Formula	Symmetry	measured	Functional	Result
Ru₃AlSb₄	#10	-	r2SCAN+rVV10	crystal density 8.74 g/cc; signed distance to the hull of all other phases (positive above) 94 meV per atom; cohesive energy 4.68 eV/atom; D(EF) 0.21 per eV per atom
Cu₂SnPS₄F	#14	-	r2SCAN+rVV10	crystal density 4.16 g/cc; signed distance to the hull of all other phases (positive above) 56 meV per atom; cohesive energy 3.85 eV/atom
V2C	Pbcn	V2C (phase not stated): density = 5.665 g/cm³ (X-ray)	r2SCAN meta-GGA	crystal density 5.84 g/cc; cohesive energy 6.22 eV/atom; D(EF) 0.461 per eV per atom
ScGaN₂	#31	-	r2SCAN meta-GGA	crystal density 5.16 g/cc; signed distance to the hull of all other phases (positive above) 60 meV per atom; cohesive energy 5.47 eV/atom
Ga2SiO3	P1	-	r2SCAN meta-GGA	crystal density 4.08 g/cc; signed distance to the hull of all other phases (positive above) 70 meV per atom; cohesive energy 5.18 eV/atom; D(EF) 0.06 per eV per atom
KBa₃CrTiRu₂O₁₂	#67	-	r2SCAN meta-GGA	crystal density 6.32 g/cc; signed distance to the hull of all other phases (positive above) 51 meV per atom; cohesive energy 5.48 eV/atom
SnIrO₄	#13	-	r2SCAN+rVV10	crystal density 9.22 g/cc; signed distance to the hull of all other phases (positive above) 143 meV per atom; cohesive energy 5.07 eV/atom
LaGaTe₃	#123	LaGaTe3 (hexagonal): density = 6.41 g/cm³ (X-ray density)	r2SCAN+rVV10	crystal density 6.59 g/cc; signed distance to the hull of all other phases (positive above) 198 meV per atom; cohesive energy 3.91 eV/atom; D(EF) 0.38 per eV per atom
TiMoP2	Imm2	-	r2SCAN meta-GGA	crystal density 5.80 g/cc; signed distance to the hull of all other phases (positive above) 31 meV per atom; cohesive energy 5.25 eV/atom; D(EF) 0.12 per eV per atom
Sc₅MgSi	#11	-	r2SCAN meta-GGA	crystal density 2.88 g/cc; signed distance to the hull of all other phases (positive above) 42 meV per atom; cohesive energy 4.07 eV/atom; D(EF) 0.69 per eV per atom
calcium iodide	#136	CaI2 (P-3m1): density = 3.956 g/cm³, cohesive energy = 221.3 kcal/mol, or 3.199 eV per atom	r2SCAN meta-GGA	crystal density 3.80 g/cc; signed distance to the hull of all other phases (positive above) 40 meV per atom; cohesive energy 3.36 eV/atom
Sc₃Se₃S	#12	-	r2SCAN+rVV10	crystal density 4.40 g/cc; signed distance to the hull of all other phases (positive above) 1 meV per atom; cohesive energy 5.45 eV/atom; D(EF) 0.30 per eV per atom